Simulation summary

A free-standing 2D crystal of monoclinic RhPoAt (C2/m) (3-layer stack) was studied in rVV10, where its energy of cleavage equals 0.50 J/m^2. A free-standing 2D crystal of monoclinic MoReS4 (Cm) (number of layers: 1) was studied in rVV10, where its energy of cleavage equals 0.47 J/m^2. Within r2SCAN+rVV10, a free-standing 2D crystal of orthorhombic ScGeTe4 (Cmc21) (number of layers: 1) is found to have an energy of cleavage of 0.39 J/m^2. Within r2SCAN+rVV10, a free-standing 2D crystal of orthorhombic CoTeI (Pmmn) (2-layer stack) is found to have an energy of cleavage of 0.32 J/m^2. Within r2SCAN+rVV10, a free-standing 2D crystal of orthorhombic SnSi4C3Ge2 (Imm2) (2-layer stack) (remark: doubtful: two programs disagree under rev-vdW-DF2) is found to have an energy of cleavage of 0.36 J/m^2. Within r2SCAN+D3(BJ), a free-standing 2D crystal of monoclinic ordered MoSe0.5Te1.5 (Pm) (number of layers: 1) is found to have an energy of cleavage of 0.39 J/m^2. Within rev-vdW-DF2, a free-standing 2D crystal of triclinic niobium trisulfide (2-layer stack) is found to have an energy of cleavage of 0.33 J/m^2. A free-standing 2D crystal of monoclinic ordered GaTe0.25Se0.25S0.5 (Pm) (3-layer stack) was studied in r2SCAN+D3(BJ), where its energy of cleavage equals 0.25 J/m^2.